According to collision-limit rate theory on PBE0-D3(BJ)//ωB97X-D3(BJ), Ni(CH2CHCH2)Cp + BH3 → NiHCp + BH2CH2CHCH2 (ligand exchange, gas phase) (remark: not checked against measurements; no saddle was found, and the real rate may be far lower; needs a change of spin, so may be far slower) has a log10 of an upper bound on the rate constant in cm³ molecule⁻¹ s⁻¹ (100 °C, triplet path, high-pressure limit) of -15.7, a log10 of an upper bound on the rate constant in cm³ molecule⁻¹ s⁻¹ (200 °C, triplet path, high-pressure limit) of -13.6, a log10 of an upper bound on the rate constant in cm³ molecule⁻¹ s⁻¹ (300 °C, triplet path, high-pressure limit) of -12.3 and a log10 of an upper bound on the rate constant in cm³ molecule⁻¹ s⁻¹ (400 °C, triplet path, high-pressure limit) of -11.3.

According to PBEsol, anatase TiO2 with 2 Dy for Ti and 1 O vacancy in 16 formula units (lowest arrangement found, stress-free, space group P1, the ideal anatase cell's axes a ≤ b, single domain at 0 K and fixed strain) (remark: the same calculation in r2SCAN+rVV10 missed its lab check; the anatase cell is probably only metastable; functionals disagree on whether it's polar; the cell is polar, so this may be a frozen ferroelectric's response) has a mean static permittivity of 42.4, a static permittivity along a of 54.2, a static permittivity along b of 46.1 and a static permittivity along c of 26.9.

According to detailed balance with unit sticking on RPBE//rev-vdW-DF2, atomic iodine adsorbed on RhAl(110) exposing both Al and Rh atoms (remark: the same calculation in rev-vdW-DF2 missed its lab check on binding energies) has a log10 of the desorption rate constant in s⁻¹ (200 °C) of -12.6, a log10 of the desorption rate constant in s⁻¹ (300 °C) of -8.0 and a log10 of the desorption rate constant in s⁻¹ (400 °C) of -4.7.

At the r2SCAN+rVV10 level, the reaction Si-O + H2 → Si-H + H-O of one molecule with one Si-O bond in SiCO glass without hydrogen (carbon content 9 at.%, represented by Si42C10O64) (lowest among the bonds of this kind examined) (remark: barely checked against measurements; the glass is a bond-switching model; probably about 0.2 eV too low, to judge by coupled cluster on molecules) shows a transition-state energy (relative to the free gas and the empty glass) of 1.45 eV.

According to rev-vdW-DF2, an ordered monolayer of the carboxylic acid C7H6O2 (R-COOH → RCOO* + ½ H2, R = phenyl) on pristine (0001) facet of Ru (3.97 molecules/nm², 2 per cell) (remark: this kind of calculation missed its lab check; such changes were mostly too negative) has a change in work function on coating of -1.66 eV.

According to rev-vdW-DF2, the reaction PtSi(s) + Pt(CH3)2(cod)(g) → Pt2Si(s) + 11/2 C(s) + 9/2 CH4(g) (cod: 1,5-cyclooctadiene) (remark: this method missed its lab check, putting depositions too far uphill) has an electronic reaction energy of -5.23 eV, a reaction free energy with each gas at 1 bar (200 °C) of -7.67 eV, a reaction free energy with each gas at 1 bar (300 °C) of -8.12 eV and a reaction free energy with each gas at 1 bar (400 °C) of -8.56 eV.

According to a collision-limit estimate on r2SCAN-D4//PBE0-D3(BJ), the gas-phase reaction ZrCp(NEt2)3 → ZrCp(NEt2)2 + NEt2 (remark: not checked against measurements) has a log10 of an upper bound on the high-pressure rate constant in s⁻¹ (200 °C) of -13.1, a log10 of an upper bound on the high-pressure rate constant in s⁻¹ (300 °C) of -7.1 and a log10 of an upper bound on the high-pressure rate constant in s⁻¹ (400 °C) of -3.0.

According to rev-vdW-DF2, the reaction RhCl(CO)2* + Si* → Rh(CO)2* + SiCl* on Si-terminated MnP-type RhSi(011) (axes b < a < c) (remark: this method missed its lab check) has an activation barrier from the separately adsorbed reactants of 0.82 eV.